{"compound": "trigonal CsRbPb2Sb2", "space_group": "P3m1, #156", "method": "HSE06", "computed smallest direct band-gap energy Eg,dir [eV]": 0.83, "computed band-gap energy (incl. SOC) [eV]": 0.29, "computed lowest direct energy gap with spin–orbit effects [eV]": 0.31}